Q: What does r2SCAN+rVV10//rev-vdW-DF2 give for the reaction cyclo[C(CC)CHCH(O)CHCH]* → CHCHCH(O)CHCCC* on Ru(10-11) (remark: the same calculation in rev-vdW-DF2 missed its lab check)?
A: The activation energy (E_a) relative to the adsorbed reactant state is 1.10 eV.